Relaxed structures from a DFT study of Mg on Ga's site next to Sn on Ga's site in GaN (P63mc)

They can include metastable forms and reference structures, such as a clean host or a free molecule. Learned potentials proposed many of the starting structures, and made any amorphous part.

A periodic cell (Ga76MgN78Sn), relaxed in HSE06:
156
Lattice="11.1469 -2.7582 5.178 -1.5924 -8.2745 10.356 6.3697 -5.5163 -10.356" pbc="T T T"
N 7.962 -6.529 -8.435
Ga 6.333 -7.394 -7.77
N 6.366 -7.354 -5.82
N 9.545 -7.358 -5.817
N 12.708 -7.356 -5.818
N 4.767 -4.602 -5.805
Ga 6.369 -9.199 -5.18
Ga 4.77 -6.44 -5.173
Ga 11.138 -6.438 -5.175
Ga 7.956 -6.472 -5.146
N 6.378 -9.188 -3.238
N 9.558 -9.192 -3.228
N 12.737 -9.194 -3.23
N 15.921 -9.196 -3.227
N 4.779 -6.439 -3.223
N 7.96 -6.439 -3.212
N 11.135 -6.433 -3.226
N 3.185 -3.682 -3.226
N 6.365 -3.678 -3.216
Ga 4.779 -10.094 -2.58
Ga 7.962 -10.109 -2.597
Ga 11.148 -10.115 -2.593
Ga 14.326 -10.117 -2.595
Ga 6.366 -7.36 -2.577
Ga 9.554 -7.358 -2.582
Ga 12.726 -7.356 -2.593
Ga 15.876 -7.356 -2.585
Ga 4.774 -4.603 -2.584
Ga 7.96 -4.597 -2.585
N 4.777 -10.009 -0.669
N 6.449 -12.916 -0.632
N 7.97 -10.103 -0.643
N 11.152 -10.112 -0.64
N 14.332 -10.113 -0.642
N 9.559 -7.351 -0.634
N 12.736 -7.355 -0.639
N 3.171 -7.332 -0.637
N 6.384 -7.338 -0.631
N 4.784 -4.604 -0.635
N 7.967 -4.592 -0.638
N 11.15 -4.597 -0.635
N 3.206 -1.867 -0.643
Ga 7.992 -11.953 -0.061
Mg 4.747 -11.937 -0.072
Ga 1.605 -0.945 -0.062
Ga 11.167 -11.95 -0.006
Ga 14.336 -11.952 -0.004
Ga 3.193 -9.181 -0.014
Ga 6.359 -9.187 -0.013
Ga 9.56 -9.19 -0.006
Ga 12.741 -9.193 -0.003
Ga 4.778 -6.443 -0.003
Ga 7.967 -6.429 0.001
Ga 11.149 -6.434 0.001
Ga 14.322 -6.435 0.002
Ga 3.191 -3.695 -0.006
Ga 6.372 -3.68 -0.001
N 9.549 -14.71 1.949
N 8.042 -11.911 1.922
N 11.167 -11.946 1.949
N 14.331 -11.945 1.939
N 9.569 -9.182 1.948
N 12.742 -9.19 1.949
N 3.189 -3.7 1.949
N 9.552 -3.686 1.941
N 4.692 -11.906 1.992
N 3.168 -9.178 1.95
N 6.371 -9.198 1.954
N 1.583 -6.436 1.953
N 4.777 -6.444 1.952
N 7.963 -6.437 1.953
N 11.15 -6.435 1.951
N 6.369 -3.68 1.952
Sn 6.358 -12.866 2.562
Ga 9.607 -12.877 2.592
Ga 12.756 -12.873 2.589
Ga 4.753 -10.077 2.594
Ga 7.981 -10.068 2.589
Ga 11.156 -10.109 2.588
Ga 14.33 -10.114 2.591
Ga 6.371 -7.355 2.586
Ga 12.739 -7.354 2.588
Ga 3.176 -7.348 2.587
Ga 9.559 -7.345 2.587
Ga 1.589 -4.605 2.588
Ga 4.785 -4.61 2.587
Ga 7.964 -4.598 2.591
Ga 11.142 -4.595 2.581
Ga 3.213 -1.882 2.591
Ga 6.374 -1.841 2.588
N 14.238 -15.679 4.507
N 9.553 -12.87 4.541
N 12.737 -12.87 4.54
N 1.592 -10.114 4.541
N 7.96 -10.116 4.54
N 11.143 -10.114 4.54
N 3.182 -7.352 4.541
N 6.366 -7.364 4.54
N 9.551 -7.36 4.539
N 12.734 -7.352 4.541
N 1.593 -4.597 4.539
N 4.775 -4.601 4.538
N 7.948 -4.619 4.541
N 11.138 -4.605 4.534
N 6.374 -12.875 4.62
N 4.774 -10.107 4.552
Ga 12.729 -14.723 5.163
Ga 11.156 -11.952 5.179
Ga 4.743 -11.936 5.2
Ga 7.991 -11.936 5.212
Ga 3.178 -9.188 5.179
Ga 6.366 -9.194 5.184
Ga 9.557 -9.193 5.179
Ga 12.733 -9.189 5.177
Ga 1.59 -6.436 5.18
Ga 4.777 -6.439 5.174
Ga 7.957 -6.444 5.176
Ga 11.141 -6.437 5.171
Ga 3.186 -3.687 5.178
Ga 6.368 -3.679 5.171
Ga 9.537 -3.671 5.162
N 12.713 -14.706 7.126
N 11.14 -11.95 7.13
N 7.963 -11.95 7.146
N 3.186 -9.195 7.13
N 6.371 -9.197 7.134
N 9.55 -9.2 7.129
N 11.139 -6.455 7.126
N 1.598 -6.433 7.13
N 4.782 -6.436 7.125
N 7.962 -6.44 7.129
Ga 9.557 -12.873 7.775
Ga 12.733 -12.87 7.762
Ga 1.596 -10.118 7.761
Ga 4.776 -10.111 7.771
Ga 7.962 -10.109 7.779
Ga 11.142 -10.114 7.772
Ga 0.009 -7.359 7.789
Ga 3.192 -7.355 7.759
Ga 6.371 -7.356 7.764
Ga 9.547 -7.368 7.769
N 4.782 -10.116 9.72
N 7.967 -10.11 9.726
N 11.145 -10.112 9.723
N 3.222 -7.359 9.711
N 6.381 -7.356 9.712
N 9.557 -7.359 9.719
Ga 3.189 -9.197 10.346
Ga 7.964 -11.95 10.354
Ga 11.148 -11.951 10.359
Ga 6.371 -9.192 10.354
Ga 9.557 -9.194 10.378
N 11.149 -11.957 12.309
N 6.36 -9.189 12.297
N 9.555 -9.194 12.33
Ga 7.945 -10.122 12.953

A periodic cell (Ga76MgN78Sn), relaxed in DD-r2SCAN (18.4% exact exchange):
156
Lattice="11.0986 -2.7462 5.1569 -1.5855 -8.2385 10.3138 6.342 -5.4924 -10.3138" pbc="T T T"
N 7.927 -6.502 -8.401
Ga 6.305 -7.362 -7.737
N 6.338 -7.321 -5.796
N 9.502 -7.325 -5.793
N 12.652 -7.323 -5.794
N 4.746 -4.581 -5.781
Ga 6.341 -9.158 -5.158
Ga 4.749 -6.41 -5.151
Ga 11.088 -6.408 -5.153
Ga 7.921 -6.442 -5.123
N 9.516 -9.151 -3.215
N 12.681 -9.153 -3.217
N 15.851 -9.155 -3.214
N 6.35 -9.147 -3.225
N 4.757 -6.41 -3.21
N 7.924 -6.41 -3.198
N 11.086 -6.404 -3.212
N 3.171 -3.665 -3.212
N 6.337 -3.66 -3.202
Ga 7.927 -10.063 -2.585
Ga 11.099 -10.07 -2.582
Ga 14.263 -10.072 -2.584
Ga 4.758 -10.049 -2.569
Ga 6.337 -7.327 -2.566
Ga 9.512 -7.325 -2.57
Ga 12.669 -7.322 -2.581
Ga 15.805 -7.322 -2.575
Ga 4.752 -4.582 -2.573
Ga 7.924 -4.576 -2.573
N 4.755 -9.963 -0.667
N 6.421 -12.86 -0.628
N 7.935 -10.057 -0.641
N 11.103 -10.067 -0.637
N 14.269 -10.068 -0.639
N 3.156 -7.299 -0.634
N 6.356 -7.304 -0.628
N 9.517 -7.318 -0.631
N 12.68 -7.322 -0.636
N 4.763 -4.583 -0.632
N 7.931 -4.571 -0.635
N 11.102 -4.575 -0.632
N 3.192 -1.859 -0.64
Mg 4.725 -11.883 -0.072
Ga 7.958 -11.899 -0.06
Ga 1.598 -0.941 -0.061
Ga 11.119 -11.897 -0.005
Ga 14.273 -11.899 -0.004
Ga 12.686 -9.152 -0.002
Ga 3.177 -9.14 -0.012
Ga 6.332 -9.146 -0.011
Ga 9.518 -9.149 -0.005
Ga 4.757 -6.414 -0.002
Ga 7.932 -6.399 0.002
Ga 11.1 -6.405 0.002
Ga 14.259 -6.406 0.002
Ga 3.176 -3.679 -0.005
Ga 6.344 -3.663 0
N 9.506 -14.645 1.942
N 8.01 -11.856 1.914
N 11.119 -11.893 1.941
N 14.268 -11.892 1.931
N 6.343 -9.157 1.947
N 3.152 -9.137 1.943
N 9.527 -9.14 1.941
N 12.686 -9.149 1.941
N 1.575 -6.407 1.945
N 4.756 -6.415 1.944
N 7.928 -6.408 1.946
N 11.101 -6.405 1.943
N 3.175 -3.684 1.942
N 6.341 -3.662 1.944
N 9.51 -3.669 1.933
N 4.668 -11.852 1.984
Sn 6.329 -12.809 2.551
Ga 9.566 -12.819 2.582
Ga 12.701 -12.816 2.579
Ga 11.108 -10.063 2.578
Ga 14.268 -10.069 2.582
Ga 4.731 -10.031 2.583
Ga 7.947 -10.022 2.579
Ga 3.161 -7.315 2.578
Ga 6.343 -7.323 2.577
Ga 9.518 -7.312 2.577
Ga 12.683 -7.321 2.579
Ga 1.581 -4.584 2.579
Ga 4.764 -4.589 2.577
Ga 7.929 -4.577 2.581
Ga 11.093 -4.573 2.571
Ga 3.198 -1.874 2.581
Ga 6.346 -1.832 2.578
N 14.174 -15.611 4.489
N 9.51 -12.813 4.523
N 12.681 -12.813 4.522
N 1.584 -10.069 4.523
N 4.753 -10.062 4.534
N 7.925 -10.071 4.522
N 11.093 -10.069 4.522
N 3.167 -7.319 4.523
N 6.338 -7.331 4.522
N 9.509 -7.328 4.521
N 12.678 -7.319 4.523
N 1.585 -4.576 4.52
N 4.754 -4.58 4.52
N 7.912 -4.598 4.523
N 11.088 -4.584 4.516
N 6.346 -12.818 4.604
Ga 12.672 -14.658 5.143
Ga 9.494 -3.655 5.142
Ga 4.721 -11.883 5.181
Ga 7.955 -11.883 5.192
Ga 11.107 -11.899 5.159
Ga 6.338 -9.153 5.163
Ga 9.514 -9.152 5.159
Ga 3.163 -9.147 5.159
Ga 12.676 -9.148 5.157
Ga 1.583 -6.406 5.16
Ga 4.756 -6.409 5.153
Ga 7.921 -6.415 5.156
Ga 11.092 -6.409 5.151
Ga 3.172 -3.669 5.158
Ga 6.34 -3.661 5.15
N 12.655 -14.641 7.098
N 7.928 -11.897 7.118
N 11.091 -11.897 7.102
N 3.171 -9.154 7.101
N 6.342 -9.156 7.105
N 9.508 -9.16 7.1
N 1.591 -6.404 7.101
N 4.76 -6.407 7.096
N 7.927 -6.411 7.1
N 11.09 -6.426 7.097
Ga 9.515 -12.816 7.744
Ga 12.676 -12.812 7.732
Ga 1.588 -10.073 7.73
Ga 4.755 -10.066 7.74
Ga 7.927 -10.065 7.749
Ga 11.093 -10.069 7.741
Ga 3.177 -7.322 7.729
Ga 6.342 -7.323 7.733
Ga 9.504 -7.335 7.738
Ga 0.009 -7.326 7.758
N 4.761 -10.071 9.681
N 7.932 -10.065 9.687
N 11.096 -10.067 9.684
N 3.208 -7.326 9.672
N 6.352 -7.323 9.673
N 9.515 -7.326 9.68
Ga 7.929 -11.897 10.313
Ga 11.099 -11.897 10.318
Ga 3.175 -9.156 10.305
Ga 6.343 -9.151 10.312
Ga 9.515 -9.153 10.336
N 6.332 -9.148 12.247
N 11.1 -11.903 12.259
N 9.513 -9.153 12.28
Ga 7.91 -10.077 12.901

A periodic cell (Ga76MgN78Sn), relaxed in r2SCAN:
156
Lattice="11.1433 -2.7573 5.1844 -1.5919 -8.2718 10.3687 6.3676 -5.5145 -10.3687" pbc="T T T"
N 7.959 -6.533 -8.449
Ga 6.33 -7.392 -7.777
N 6.363 -7.35 -5.828
N 9.541 -7.355 -5.825
N 12.703 -7.352 -5.826
N 4.765 -4.6 -5.812
Ga 6.366 -9.195 -5.184
Ga 4.768 -6.436 -5.177
Ga 11.133 -6.435 -5.18
Ga 7.953 -6.469 -5.149
N 6.376 -9.184 -3.243
N 9.555 -9.188 -3.233
N 12.732 -9.19 -3.235
N 15.914 -9.191 -3.232
N 4.776 -6.436 -3.227
N 7.956 -6.437 -3.216
N 11.13 -6.43 -3.23
N 3.183 -3.68 -3.23
N 6.362 -3.675 -3.219
Ga 4.777 -10.089 -2.581
Ga 7.959 -10.104 -2.598
Ga 11.144 -10.111 -2.595
Ga 14.32 -10.112 -2.596
Ga 6.363 -7.357 -2.578
Ga 9.55 -7.354 -2.583
Ga 12.72 -7.352 -2.594
Ga 15.869 -7.352 -2.586
Ga 4.771 -4.601 -2.585
Ga 7.956 -4.595 -2.586
N 4.774 -10.005 -0.671
N 6.446 -12.911 -0.633
N 7.966 -10.098 -0.645
N 11.147 -10.107 -0.641
N 14.326 -10.109 -0.644
N 12.731 -7.352 -0.641
N 3.169 -7.329 -0.638
N 6.381 -7.334 -0.632
N 9.555 -7.348 -0.635
N 4.782 -4.602 -0.636
N 7.963 -4.589 -0.639
N 11.146 -4.594 -0.636
N 3.205 -1.866 -0.645
Mg 4.745 -11.931 -0.072
Ga 7.99 -11.947 -0.061
Ga 1.605 -0.944 -0.061
Ga 11.163 -11.945 -0.004
Ga 14.33 -11.947 -0.003
Ga 3.191 -9.177 -0.012
Ga 6.356 -9.183 -0.011
Ga 9.556 -9.186 -0.005
Ga 12.736 -9.189 -0.001
Ga 4.776 -6.44 -0.002
Ga 7.964 -6.425 0.003
Ga 11.144 -6.431 0.002
Ga 14.317 -6.432 0.004
Ga 3.189 -3.693 -0.004
Ga 6.37 -3.677 0.001
N 8.045 -11.902 1.921
N 14.326 -11.94 1.941
N 9.548 -3.684 1.942
N 9.545 -14.704 1.951
N 4.683 -11.897 1.989
N 11.164 -11.941 1.95
N 3.165 -9.174 1.952
N 6.368 -9.194 1.956
N 9.566 -9.177 1.95
N 12.737 -9.186 1.951
N 1.581 -6.432 1.954
N 4.775 -6.441 1.954
N 7.96 -6.434 1.955
N 11.146 -6.431 1.953
N 3.188 -3.699 1.951
N 6.367 -3.677 1.953
Sn 6.354 -12.861 2.566
Ga 9.605 -12.871 2.597
Ga 12.752 -12.867 2.594
Ga 4.75 -10.071 2.599
Ga 7.979 -10.062 2.594
Ga 11.152 -10.104 2.593
Ga 14.325 -10.109 2.596
Ga 6.368 -7.352 2.591
Ga 12.734 -7.351 2.594
Ga 3.174 -7.344 2.592
Ga 9.556 -7.341 2.592
Ga 1.588 -4.602 2.593
Ga 4.784 -4.608 2.592
Ga 7.961 -4.595 2.596
Ga 11.138 -4.592 2.585
Ga 3.211 -1.882 2.596
Ga 6.371 -1.84 2.593
N 14.232 -15.673 4.512
N 9.549 -12.865 4.546
N 12.733 -12.865 4.546
N 1.591 -10.109 4.546
N 7.957 -10.111 4.545
N 11.139 -10.109 4.545
N 6.363 -7.36 4.545
N 9.547 -7.357 4.544
N 3.18 -7.349 4.546
N 12.729 -7.348 4.546
N 1.592 -4.594 4.543
N 4.773 -4.599 4.543
N 7.944 -4.617 4.546
N 11.133 -4.602 4.539
N 6.371 -12.87 4.633
N 4.772 -10.102 4.558
Ga 12.724 -14.718 5.171
Ga 4.739 -11.93 5.21
Ga 7.988 -11.931 5.221
Ga 11.152 -11.947 5.187
Ga 3.176 -9.184 5.187
Ga 6.364 -9.19 5.192
Ga 9.553 -9.189 5.187
Ga 12.728 -9.184 5.186
Ga 1.589 -6.432 5.188
Ga 4.775 -6.435 5.182
Ga 7.953 -6.441 5.184
Ga 11.137 -6.434 5.179
Ga 3.185 -3.684 5.186
Ga 6.366 -3.676 5.179
Ga 9.532 -3.669 5.169
N 12.707 -14.7 7.134
N 11.136 -11.945 7.139
N 3.184 -9.19 7.138
N 6.368 -9.193 7.142
N 9.546 -9.197 7.137
N 11.134 -6.453 7.134
N 1.597 -6.43 7.138
N 4.78 -6.433 7.133
N 7.959 -6.437 7.137
N 7.96 -11.945 7.155
Ga 9.554 -12.868 7.786
Ga 12.728 -12.864 7.774
Ga 1.595 -10.114 7.772
Ga 4.774 -10.106 7.783
Ga 7.959 -10.105 7.791
Ga 11.138 -10.11 7.783
Ga 0.009 -7.356 7.8
Ga 3.19 -7.351 7.77
Ga 6.368 -7.352 7.775
Ga 9.543 -7.364 7.78
N 4.78 -10.111 9.731
N 7.964 -10.105 9.738
N 11.141 -10.108 9.735
N 3.222 -7.356 9.722
N 6.378 -7.352 9.723
N 9.554 -7.355 9.731
Ga 7.961 -11.945 10.369
Ga 11.144 -11.946 10.374
Ga 3.188 -9.193 10.361
Ga 6.369 -9.188 10.368
Ga 9.553 -9.19 10.393
N 11.145 -11.951 12.323
N 6.357 -9.185 12.312
N 9.551 -9.19 12.345
Ga 7.941 -10.118 12.971
